First-principles data

compound, system, method, remark, result
CH₂CHCCH₂* + O* -> CH₂CCHCH* + OH* on Ru (101̄5), -, r²SCAN+rVV10//rev-vdW-DF2, not checked against measurements, Δ_rE for separately adsorbed species 0.02 eV
Cu2O(100) with 5.6 bridging OH per nm² (a model of copper's native oxide), "reaction [C6H6N]* + HfCl4 → Cl* + [C6H6N]HfCl3 at a full inhibitor layer of aniline (bound by aniline + OH* → C6H6N* + H2O; 4.2 per nm²), 1.43 nm² cell", HSE06-D3(BJ)//r²SCAN+rVV10, not checked against measurements, "reaction energy including product desorption, relative to the separated reactants 0.49 eV"
a-HfO₂ with an OH site density of 6.7 sites/nm², "reaction Hf(NMe2)4 → HfC8H24N4(H)* (in which the surface's O-H bond parts, with what it took from the surface in brackets; Hf(NMe2)4 = tetrakis(dimethylamido)hafnium) at a full inhibitor layer of ethanethiol (bound by EtSH + OH* → C2H5S* + H2O; 3.3 per nm²), simulation cell cross-section 1.19 nm²", HSE06-D3(BJ)//r²SCAN+rVV10, not checked against measurements; one patch of a glass that a learned potential made, reaction energy from the separated reactants to the adsorbed products -1.45 eV
the reaction Ta(CO)* → Ta* + CO* on Al-terminated Al3Ta(110), -, optB88-vdW//rev-vdW-DF2, this method puts whole depositions too far uphill, Δ_rE for separately adsorbed species 1.28 eV
the reaction CH2C(CH2)CCH* → CH2C(CH)CCH* + H* on Ru/Si-terminated CsCl-type RuSi(110), -, optB88-vdW//rev-vdW-DF2, not checked against measurements, Δ_rE for separately adsorbed species 0.39 eV
β-Si3N4(0001) with 6.0 OH and 6.0 NH per nm², "reaction O-H* + Ru(cymene)(chd) → O-Ru(chd)(cymene·H)* (Ru(cymene)(chd) = (1,3-cyclohexadiene)(p-cymene)ruthenium), 1.50 nm² cell", optB88-vdW//r²SCAN+rVV10, not checked against measurements; the slab has a lower form, "ΔE_rxn (separated reactants → adsorbed products, surface annealed) -0.36 eV"
the reaction Co(CH3N(CH2)CH2CH2N(CH3)CH3)* → Co* + CH3N(CH2)CH2CH2N(CH3)CH3* on Co/Si-terminated CoSi(100), -, RPBE//rev-vdW-DF2, this method puts whole depositions too far uphill, Δ_rE for separately adsorbed species 0.78 eV
decomposition of surface-bound CH₂NH₂ to surface-bound CHNH₂ and hydrogen adatom on Rh(111), -, r²SCAN+rVV10//rev-vdW-DF2, not checked against measurements; the slab's lower magnetic state isn't used, Δ_rE for separately adsorbed species -0.18 eV
CH₂* + O* -> CH* + OH* on Mo (111), -, RPBE//rev-vdW-DF2, not checked against measurements, Δ_rE for separately adsorbed species 0.05 eV
amorphous CaMgSi2O6, "reaction Si-O + H2O → Si-OH + H-O of one molecule with one Si-O bond, at one 1.61 Å bond picked for a low transition state, with the attacked Si bonded to 4 O, and the leaving O to 1 Si and 3 Ca at angles of 94°, 105° and 136° to the bond", r²SCAN+rVV10, this method missed its lab check on reaction energies; a learned potential made the glass; other bonds change too; the search is unsure in glasses with a metal; the attacked bond doesn't fully break, product-state energy with the free molecule plus empty glass as the zero of energy (negative = more stable) -0.14 eV
H-passivated 4H-SiC(0001) surface with bilayer steps, "reaction H* + H* → H2(g) (recombinative desorption) at two neighbouring atoms of a step's edge (C-H and C-H), periodic surface cell, 2.62 nm²", rev-vdW-DF2//r²SCAN+rVV10, not checked against measurements; its electronic state is in doubt, "ΔE_r to the adsorbed product state, prior to desorption 4.14 eV; desorption energy of the gaseous product 0.06 eV"
reaction Al(C2H5)(dmap)* → Al(dmap)* + C2H5* on Al/Ni-terminated NiAl(110), dmap: 1-dimethylamino-2-propoxide, optB88-vdW//rev-vdW-DF2, this method puts whole depositions too far uphill, Δ_rE for separately adsorbed species 0.90 eV